Within r2SCAN+D4, Sb4Se2S (R-3m) is found to have a bulk modulus of 32 GPa. GaGeO3 (P-31m) was studied in DFT-r2SCAN, where its bulk modulus equals 137 GPa. Within r2SCAN+U, CeVO4Cl (C2/m) is found to have a bulk modulus of 89 GPa. ZnGeO3 (Pnma) was studied in r2SCAN+rVV10, where its bulk modulus equals 238 GPa.